Q: What does r2SCAN ΔSCF on r2SCAN+rVV10 geometries give for an F atom (in F3S; bonded to S; F-S 1.59 Å; one of 2 alike) of reacted SF4 (split into F3S (on O) and F (on Hf)) on hydroxylated (-111) surface of monoclinic HfO$_{2}$ with 2.3 terminal and 2.3 bridging OH groups per nm² (coverage 0.76 per nm²) (remark: not checked against measurements; other products may be lower)?
A: The core-level F 1s binding-energy shift relative to F bonded to S in gaseous SF$_{4}$, a mean over 4 such atoms is -1.54 eV, the ΔE$_{IS}$(F 1s) relative to F bonded to S in gaseous SF$_{4}$, averaged over 4 such F atoms is 0.07 eV and the final-state component of the F 1s core-level shift (CLS) vs. F bonded to S in gas-phase SF$_{4}$, mean of 4 such atoms is -1.61 eV.